Computed values

formula, case, method, remark, core-level Hf 4f7/2 binding-energy shift (relative to the substrate's own line) [eV]
am-HfO2 with a surface OH concentration of 6.7 per nm², "surface Hf atom (bonded to 6 O, and to Cl of the adsorbate; 3.3 Å below the adsorbate-free surface's top heavy atom) beside intact adsorbed AlCl3, 0.84 nm⁻² coverage", PBEsol ΔSCF on r²SCAN+rVV10 geometries, "its lab check passed, but had no case like this; one small patch, and a learned potential made the glass; a bond of the surface opens; less sure for a transition metal in a compound", 0.31